{"compound": "PdAg2", "space_group": "Pnma", "method": "hybrid DFT (HSE06)", "remark": "doubtful: it includes the strain energy of another functional's geometry", "E_form [eV per atom]": -0.06}
{"compound": "CsMgTlF4", "space_group": "I4mm", "system": "V(F)^× defect (2-fold site), 35-atom supercell, referenced to the pure elements", "method": "MS2", "remark": "doubtful: it includes the strain energy of another functional's geometry", "defect formation energy [eV]": 5.32}
{"compound": "Zr3TiRh4", "space_group": "P4/mmm", "method": "PET-OMAD-S (machine-learned potential)", "E_form [eV per atom]": -0.75}
{"compound": "KH3Cu2Se2O10", "space_group": "C2/m", "system": "V(Cu)^× defect, 36-atom supercell, referenced to the pure elements", "method": "r2SCAN+D3(BJ)", "defect formation energy [eV]": 3.48}
{"compound": "orthorhombic TlO4Cl", "measured": "formation enthalpy = -138 kJ/mol (orthorhombic, 298 K)", "method": "SevenNet-0 (machine-learned potential)", "remark": "doubtful: it relaxed to a cell whose proportions differ from the given one's by over 8%", "E_form [eV per atom]": -0.31}
{"compound": "BaSrPtZn", "space_group": "R3m", "system": "(11-20)-oriented surface, t_film = 4.4 Å", "method": "SevenNet-0 (machine-learned potential)", "specific surface energy [J m-2]": 0.33}
{"compound": "In2Al3P2As3", "space_group": "C2", "system": "(100) surface, 4.5 Å film", "method": "DFT (PBEsol)", "specific surface energy [J m-2]": 1.09}
{"compound": "BaCaHgBi2", "space_group": "Cmc21", "method": "vdW-DF-cx", "remark": "doubtful: it includes the strain energy of another functional's geometry", "E_form [eV per atom]": -0.75}